| Formula | Case | Method | Remark | ⁶⁹Ga A-tensor eigenvalue of least magnitude [MHz] | Middle principal value of A(⁶⁹Ga) by magnitude [MHz] | Principal value of A(⁶⁹Ga) with the greatest magnitude [MHz] |
|---|---|---|---|---|---|---|
| hexagonal gallium(III) nitride | (Ge_{Ga}–V_{N}) defect complex, charge +1, spin 1/2, about C3v symmetry, nucleus: Ga with 4 N at 1.94 to 1.97 Å, 3.18 Å from the atom with the most spin, mean of 6 alike | HSE06 hybrid DFT | the isotropic part lacks core polarization | -8.35 | -9.02 | -9.83 |